DFT results

According to PBEsol, neutral Pd on the Ca site in Ca2Ir3PdGe4 (P-4m2) (30-atom simulation cell) has a density of electronic states g(E) within roughly 0.4 eV on either side of the Fermi level of 0.420 states/eV per atom.
According to r²SCAN, CsRbPdH2 (Cmcm) has a S-wave velocity of the polycrystalline material of 1.226 km/s and a Debye temperature from elastic wave velocities of 138.9 K.
At the HSE06 level, Al incorporated on the Zn sublattice in RuRhZnSn (F-43m) (1 of 8 replaced) shows a substitution energy E_sub of -1.4 eV.
At the PBEsol+DMFT level, the neutral Mn vacancy in HfMnO4 (P2/c) (24-atom simulation cell) (remark: not the ground state) shows a largest screened d-shell local moment in the paramagnetic phase of 2.832 μB and a maximum short-time (τ = 0) d-shell moment of 3.070 μB.
According to r²SCAN, the (100) Ga6PAs5 surface (C2) (17.9 Å thin film) has a calculated Eg of 1.2 eV.
At the PBEsol level, the (100) Fe2Pd8Sb surface (C2/m) (6.7 Å thin film) shows an average nearest-neighbor distance ⟨dNN⟩ of 2.537 Å, a z_max − z_min of the slab's atomic positions of 5.339 Å and a minimum nearest-neighbour distance of 2.460 Å.
According to HSE06, the neutral K vacancy in KAgSe (P4/nmm) (24-atom host supercell, chemical potentials taken from the elemental phases) (remark: doubtful: it includes the strain energy of another functional's geometry) has a defect formation enthalpy ΔHf of 2.6 eV.
At the PBEsol level, the (11-20) surface of EuAl2Ge2 (P-3m1) (8.4 Å film) shows a density of electronic states g(E) within roughly 0.2 eV on either side of the Fermi level of 0.498 states/eV per atom, a spin polarization near the Fermi level of 83.35 % and a largest on-site spin moment of 6.841 μB.
According to LDA, the (11-20) Na2TiTeO6 surface (R-3) (8.1 Å thin film) (remark: doubtful: it includes the strain energy of another functional's geometry) has a surface energy of 1.3 J/m^2.
According to r²SCAN, a neutral Ag interstitial in Ag5InF8 (C2/m) (28-atom cell, from the pure elements) (remark: doubtful: the cells may differ in a second way, such as a distortion that only some of them made, so their differences needn't come from the stated change) has a defect formation enthalpy ΔHf of 0.2 eV.
According to PET-MAD-S 1.6 (machine-learned potential), Sc3GeN (P4/mbm) has an elastic modulus C44 of 58.16 GPa, a Poisson's ratio (Voigt–Reuss–Hill average) of 0.269, an isotropic aggregate VP of 6.614 km/s, a S-wave velocity of the polycrystalline material of 3.716 km/s and a Debye temperature from elastic wave velocities of 485.0 K.
At the rVV10 level, an ultrathin sheet of Bi3Te4 (R-3m) (2-layer slab) (remark: doubtful) shows a density of electronic states g(E) within roughly 0.2 eV on either side of the Fermi level of 0.437 states/eV per atom.
At the SevenNet-0 (machine-learned potential) level, a neutral H interstitial in Pb8S5Se3 (P-1) (32-atom cell, from the pure elements) shows a defect formation enthalpy ΔHf of 0.4 eV.
At the r²SCAN level, Pb substituting for In (next to 2 Hg and 4 Te) in In2HgTe2 (P-1) (1 in 12) shows a substitution energy E_sub of 0.0 eV.
According to HSE06, a (11-20) film of KIrS2 (about 11 Å thick (on the ordered crystal's own axes), with Cs for the outermost K) has a calculated Eg of 1.4 eV.
At the SOGGA level, Pt2Au19Cu14 (P-1) (middle dopant pair) shows a density of electronic states g(E) within roughly 0.4 eV on either side of the Fermi level of 0.319 states/eV per atom.
At the MACE-MPA-0 (machine-learned potential) level, the (10-11) surface of MgNi2In4 (R-3m) (3.7 Å film) shows a surface energy of 0.7 J/m^2.
At the PBEsol level, the (010) LaPTe surface (Pnma) (6.0 Å thin film) shows a surface energy of 1.0 J/m^2.
At the r²SCAN level, O substituting for F in Fr2NaRhF6 (Fm-3m) (1 in 18) shows a total magnetization of the cell of 1 μB and a largest on-site spin moment of 0.486 μB.
At the PBEsol level, a neutral Pd vacancy (next to 2 Au, 8 Pd and 2 Sn) in Pd8AuSn2 (Immm) (33-atom cell, from the pure elements) shows a defect formation enthalpy ΔHf of 1.2 eV.
At the N12 level, LaAu4Ga3 (P4/mmm) shows a density of electronic states g(E) within roughly 0.4 eV on either side of the Fermi level of 0.473 states/eV per atom.
According to LDA, the neutral Ca vacancy (11-fold site) in Ca4Ni3Bi8 (P-4m2) (30-atom host supercell, chemical potentials taken from the elemental phases) (remark: doubtful: it includes the strain energy of another functional's geometry) has a defect formation enthalpy ΔHf of 3.0 eV.
According to r²SCAN+rVV10, BaZrIr (P4/nmm) has a density of electronic states g(E) within roughly 0.4 eV on either side of the Fermi level of 0.895 states/eV per atom.
According to PBEsol, the (11-20) surface of NaCrSe2 (R3m) (5.6 Å film) has a largest on-site spin moment of 2.978 μB.